Ni(CH2CHCH2)2* → Ni(CH2CHCH2)* + CH2CHCH2* on NiSi2(111) with Si termination and a N(CH3)2 precoverage of 2.6 per nm², slab area 1.15 × 10⁻¹⁴ cm² per cell by RPBE//rev-vdW-DF2 (remark: the reactant is unbound in this method, so this means little) -> activation barrier from the adsorbed reactant 0.24 eV
vacancy-compensated La-doped Pca2₁ HfO2, La on 6.25% of cation sites and vacancies on 1.56% of O sites, biaxially strained (-2%) (111) film, single Hf30La2O63 SQS, coherent polarization reversal, O-crossing path through Pbcm (cation planes traversed) by HSE06 on r²SCAN+rVV10 geometries (remark: not checked against measurements) -> switching barrier 165.3 meV per formula unit
RuCp2 adsorbed on bare monoclinic ZrO2(001), molecular adsorption, coverage 0.93 nm⁻² by r²SCAN+rVV10 (remark: not checked against measurements; the surface is metastable, as it has a lower form; a bond of the surface opens) -> adsorption energy (negative if bound) -1.29 eV
(101) surface of α-cristobalite SiO2 with 4.9 Q³ silanols/nm², band of the Si-O stretch of OH bonded to Si (mixed with the motion of the slab's own bonds; the higher in wavenumber of 2 such; 2 modes per cell) at the reacting site before the step O-HfCl3* + HCOOH → O-HfCl2(O2CH)* + HCl (earlier: HfCl4 binds at O-H and loses Cl as HCl), computational cell 1.6 nm² in area by r²SCAN+rVV10 (remark: not checked against measurements) -> infrared intensity (per cell, field normal to the surface) 18 km/mol
bare Au(111) surface, ordered monolayer of the phosphonic acid C10H6F17O3P (R-PO(OH)2 → RPO3* + H2, R = 1H,1H,2H,2H-perfluorodecyl), molecules packed at 2.75 per nm², 1 to a cell by r²SCAN+rVV10 on rev-vdW-DF2 geometries (remark: this kind of calculation missed its lab check; such changes were mostly too negative; without the herringbone reconstruction) -> change in work function on coating 2.03 eV
gaseous ZnO, name: zinc monoxide by binary-encounter-Bethe (BEB) theory on G0W0 levels//ωB97X-D3(BJ) (remark: not checked against measurements; spin-contaminated) -> electron-impact ionization rate coefficient (Maxwellian electrons, kT = 2 eV) 1.8e-16 m³/s, electron-impact ionization rate coefficient (Maxwellian electrons, kT = 3 eV) 1.3e-15 m³/s, electron-impact ionization rate coefficient (Maxwellian electrons, kT = 5 eV) 7.2e-15 m³/s, electron-impact ionization rate coefficient (Maxwellian electrons, kT = 10 eV) 3.4e-14 m³/s
amorphous oxide with a metal composition of In:Ga:Zn = 1:1:4, O atom (bonded to 2 In, 1 Ga and 1 Zn; 3.54 Å from the defect) at an O vacancy with one H 4.2 Å away (charge -1; as H on metal; the missing O was bonded to 1 In and 3 Zn; the metals nearest to the vacant site are Ga at 1.5 Å, In at 1.8 Å, Zn at 2.5 Å, Zn at 2.6 Å and Zn at 3.3 Å) by r2SCAN meta-GGA (remark: not checked against measurements; a learned potential made the glass; metals trap two of the electrons, and in HSE06 such forms are almost never as stable as charge +1; without the cell's charged background, about 0.2 eV higher per unit of positive charge; with the core hole its sign may differ) -> initial-state O 1s binding-energy shift (relative to its element's mean in the defect-free film) -0.05 eV, initial-state O 1s binding-energy shift (relative to the same atom without the defect) -0.18 eV
TiSi2 (Fddd), P trapped at a vacancy of Ti by r²SCAN+rVV10 on rescaled r²SCAN geometries (remark: not checked against measurements; the lowest interstitial has a host atom off its site, which may take a high barrier to reach; in the undisturbed crystal it would dissolve less, bind to vacancies more strongly and perhaps move faster) -> log10 of the vacancies per host atom needed to trap half of the P (100 °C) -27.6, log10 of the vacancies per host atom needed to trap half of the P (400 °C) -15.3, log10 of the vacancies per host atom needed to trap half of the P (800 °C) -9.6